{"compound": "L11 CuPt(022̄1) surface", "method": "r²SCAN", "specific surface energy [J/m²]": 1.95}